First-principles data

MgTiIrZn (F-43m) / r2SCAN+rVV10 / electronic DOS in a window of about ±0.2 eV centered on the Fermi energy 0.708 states/eV per atom / average electron speed at the Fermi level 3.426 10⁵ m/s
ZrAl2Ge (No. 139) / DFT-r2SCAN / electronic DOS in a window of about ±0.2 eV centered on the Fermi energy 0.379 states/eV per atom / average electron speed at the Fermi level 5.392 10⁵ m/s / arithmetic mean of the Voigt and Reuss shear moduli 75.68 GPa / VRH-averaged elastic modulus E 185.8 GPa / elastic stiffness coefficient c11 211.5 GPa / elastic stiffness coefficient c12 110.1 GPa
Y2Ir3Zn (No. 166) / AM05 / electronic DOS in a window of about ±0.2 eV centered on the Fermi energy 0.689 states/eV per atom
ordered ZrSSe0.5Te0.5 (No. 156), ε_biax = +0.5% in the (0001) plane / rVV10 / electronic DOS in a window of about ±0.2 eV centered on the Fermi energy 0.276 states/eV per atom / E_strain 0.490 meV/atom / direction-averaged in-plane stress σ_ip (positive for tension) 0.522 GPa